DFT results

r2SCAN+rVV10 predicts that P63/mmc Ti3Al(10-10) on a P6/mmm TaB2(10-11) substrate has a work of interfacial separation of 4.07 J m-2, a shortest interatomic distance across the interface of 2.21 Å and a junction contact potential of -0.921 eV.